Crystal & Space group & Functional & Result \\
\hline
K$_{3}$Ba$_{3}$SbP$_{2}$ & #189 & r2SCAN+rVV10 & lowest optical vibration at Γ 8 cm⁻¹; highest vibration at Γ, with the longitudinal shift 222 cm⁻¹; mean frequency of the polar vibrations 8 cm⁻¹ \\
RhIrI$_{4}$Cl$_{2}$ & #5 & r2SCAN+rVV10 & lowest optical vibration at Γ 58 cm⁻¹; highest vibration at Γ, with the longitudinal shift 288 cm⁻¹ \\
CuScS2 & Pnma & r2SCAN+rVV10 & lowest optical vibration at Γ 54 cm⁻¹; highest vibration at Γ, with the longitudinal shift 404 cm⁻¹ \\
K2NiF4-type K$_{2}$MgF$_{4}$ & - & r2SCAN+rVV10 & lowest optical vibration at Γ 120 cm⁻¹; highest vibration at Γ, with the longitudinal shift 569 cm⁻¹ \\
SbS$_{2}$ & #12 & r2SCAN+rVV10 & lowest optical vibration at Γ 50 cm⁻¹; highest vibration at Γ, with the longitudinal shift 479 cm⁻¹; mean frequency of the polar vibrations 51 cm⁻¹ \\
defect chalcopyrite zinc indium telluride & - & r2SCAN+rVV10 & lowest optical vibration at Γ 51 cm⁻¹; highest vibration at Γ, with the longitudinal shift 194 cm⁻¹ \\
KAs$_{4}$O$_{6}$Br & #191 & r2SCAN+rVV10 & lowest optical vibration at Γ 34 cm⁻¹; highest vibration at Γ, with the longitudinal shift 810 cm⁻¹; least principal static permittivity 7.98 \\
SnP$_{2}$Se$_{6}$ & #43 & r2SCAN+rVV10 & lowest optical vibration at Γ 22 cm⁻¹; highest vibration at Γ, with the longitudinal shift 495 cm⁻¹ \\
NaNbO$_{3}$ (sodium niobium oxide) & #26 & r2SCAN+rVV10 & lowest optical vibration at Γ 52 cm⁻¹; highest vibration at Γ, with the longitudinal shift 919 cm⁻¹ \\
K$_{2}$TeS$_{2}$ & #36 & r2SCAN+rVV10 & lowest optical vibration at Γ 70 cm⁻¹; highest vibration at Γ, with the longitudinal shift 342 cm⁻¹ \\
Zn$_{2}$(NO$_{3}$)Cl$_{3}$ & #5 & r2SCAN+rVV10 & lowest optical vibration at Γ 53 cm⁻¹; highest vibration at Γ, with the longitudinal shift 1488 cm⁻¹; mean frequency of the polar vibrations 87 cm⁻¹ \\
NaBiCl$_{4}$ (sodium tetrachlorobismuthate) & #2 & r2SCAN+rVV10 & lowest optical vibration at Γ 43 cm⁻¹; highest vibration at Γ, with the longitudinal shift 291 cm⁻¹; mean frequency of the polar vibrations 69 cm⁻¹ \\